Within DFT-PBEsol, BeCd₃SeTe₃ (space group Cm) (remark: doubtful) is found to have a mean clamped-ion dielectric constant of 8.283 and a static refractive index n(0) averaged over directions of 2.878.

Within DFT-PBEsol, Ag₂Al₂SSe₃ (space group C2) (remark: doubtful) is found to have a mean clamped-ion dielectric constant of 7.073 and a static refractive index n(0) averaged over directions of 2.659.

CdSe₃TeZn₃ (space group R3m) was studied in DFT (r2SCAN) (remark: doubtful), where its mean clamped-ion dielectric constant equals 6.870 and its static refractive index n(0) averaged over directions equals 2.621.

Ga₂Te₅ (space group I4/m) ([001]–[110] shear strain: +3.6%) was studied in DFT-PBEsol (remark: doubtful), where its mean clamped-ion dielectric constant equals 17.21 and its static refractive index n(0) averaged over directions equals 4.148.

Be₄CsP₃ (space group P4/mmm) was studied in DFT (LDA) (remark: doubtful), where its mean clamped-ion dielectric constant equals 8.419 and its static refractive index n(0) averaged over directions equals 2.902.

Within DFT-PBEsol, CaCdTe₄Zn₂ (space group P4̄m2) (remark: doubtful) is found to have a mean clamped-ion dielectric constant of 7.662 and a static refractive index n(0) averaged over directions of 2.768.

As₂BeRb₄ (space group R3̄m) (using the Cs₄BeAs₂ cell parameters) was studied in DFT (r2SCAN) (remark: doubtful), where its mean clamped-ion dielectric constant equals 4.272 and its static refractive index n(0) averaged over directions equals 2.067.

Within DFT-PBEsol, Cd₃MgS₃Se (space group P3m1) (ε_biax = -1.2% in the (0001) plane) (remark: doubtful) is found to have a mean clamped-ion dielectric constant of 5.928 and a static refractive index n(0) averaged over directions of 2.435.

N₃WY (space group Cmcm) was studied in HLE16 (remark: doubtful), where its mean clamped-ion dielectric constant equals 7.804 and its static refractive index n(0) averaged over directions equals 2.793.

Within DFT (r2SCAN), F₆Ga₂KRb (space group P1) is found to have a mean clamped-ion dielectric constant of 2.137 and a static refractive index n(0) averaged over directions of 1.462.

Br₄I₂NaRb₂Rh (space group C2/m) was studied in DFT (r2SCAN), where its mean clamped-ion dielectric constant equals 3.480 and its static refractive index n(0) averaged over directions equals 1.866.

Ba₂La₄O₉Sr (space group R3) was studied in DFT-PBEsol, where its mean clamped-ion dielectric constant equals 4.304, its static refractive index n(0) averaged over directions equals 2.075 and its Δn (ne − no) equals -0.020.

Within DFT-PBEsol, Na2ZnSiTe4 (space group I-4) is found to have a mean clamped-ion dielectric constant of 6.845 and a static refractive index n(0) averaged over directions of 2.616.

AgS₂Y (space group P3̄m1) was studied in DFT-PBEsol (remark: doubtful), where its mean clamped-ion dielectric constant equals 9.784 and its static refractive index n(0) averaged over directions equals 3.128.

CaIn2PbI6 (space group R3) was studied in DFT-PBEsol, where its mean clamped-ion dielectric constant equals 5.480 and its static refractive index n(0) averaged over directions equals 2.341.

MgAl2S4 (space group P-42m) was studied in DFT (LDA), where its mean clamped-ion dielectric constant equals 4.794, its static refractive index n(0) averaged over directions equals 2.189 and its Δn (ne − no) equals -0.076.

Within DFT-PBEsol, AgAl₅Se₈ (space group F4̄3m) (remark: doubtful) is found to have a mean clamped-ion dielectric constant of 8.727 and a static refractive index n(0) averaged over directions of 2.954.

Within r2SCAN+D4, Ca2Br7Cl (space group P1) is found to have a mean clamped-ion dielectric constant of 4.479 and a static refractive index n(0) averaged over directions of 2.116.

S₂SeTeZn₄ (space group Pm) (+1.6% [100] uniaxial strain) was studied in r2SCAN+D3(BJ), where its mean clamped-ion dielectric constant equals 6.270 and its static refractive index n(0) averaged over directions equals 2.504.

As₆BaSr₈ (space group R3̄) was studied in DFT-PBEsol (remark: doubtful), where its mean clamped-ion dielectric constant equals 8.968 and its static refractive index n(0) averaged over directions equals 2.995.

Cl₂F₆IRb₃ (space group C2/m) was studied in DFT-PBEsol, where its mean clamped-ion dielectric constant equals 2.170 and its static refractive index n(0) averaged over directions equals 1.473.

Within DFT-PBEsol, AlAs₂GaO₈ (space group I4̄m2) is found to have a mean clamped-ion dielectric constant of 4.149 and a static refractive index n(0) averaged over directions of 2.037.

Within DFT-PBEsol, Br₄Cl₂CsInZn (space group C2) is found to have a mean clamped-ion dielectric constant of 3.203 and a static refractive index n(0) averaged over directions of 1.790.

Within DFT-PBEsol, MgS₄Te₂Zn₅ (space group Cm) (remark: doubtful) is found to have a mean clamped-ion dielectric constant of 6.729 and a static refractive index n(0) averaged over directions of 2.594.

Within DFT (r2SCAN), Cd₃MgS₂Se₂ (space group Fmm2) is found to have a mean clamped-ion dielectric constant of 5.346 and a static refractive index n(0) averaged over directions of 2.312.

Within DFT-PBEsol, GaInSTe₂ (space group Cc) (ε_biax = -1.5% in the (001) plane) (remark: doubtful) is found to have a mean clamped-ion dielectric constant of 9.284 and a static refractive index n(0) averaged over directions of 3.047.

AlCuS₄Sn (space group I4̄) was studied in DFT-PBEsol (remark: doubtful), where its mean clamped-ion dielectric constant equals 7.806 and its static refractive index n(0) averaged over directions equals 2.794.

Mg2CdZnS4 (space group I-42m) was studied in DFT (r2SCAN), where its mean clamped-ion dielectric constant equals 4.542, its static refractive index n(0) averaged over directions equals 2.131 and its Δn (ne − no) equals -0.032.

As measured, BaGeO3 (hexagonal) has a refractive index of 1.678 (at 589 nm, least principal value). BaGeO₃ (space group R3̄) was studied in r2SCAN+D3(BJ), where its mean clamped-ion dielectric constant equals 3.851, its static refractive index n(0) averaged over directions equals 1.962 and its Δn (ne − no) equals -0.051.

O₄PdTe (space group C2/c) was studied in DFT-PBEsol (remark: doubtful), where its mean clamped-ion dielectric constant equals 6.381, its average lattice thermal conductivity at 300 K equals 9.309 W/m-K, its mean phonon thermal conductivity κph at 300 K, excluding phonon-isotope scattering equals 9.436 W/m-K and its static refractive index n(0) averaged over directions equals 2.526.

Al₂MgS₃Se (space group Cm) was studied in DFT-PBEsol, where its mean clamped-ion dielectric constant equals 4.950 and its static refractive index n(0) averaged over directions equals 2.225.

BaF₆Ni (space group R3̄m) (+2% [11̄00] uniaxial strain, lateral dimensions fixed) was studied in DFT-PBEsol, where its mean clamped-ion dielectric constant equals 3.120 and its static refractive index n(0) averaged over directions equals 1.766.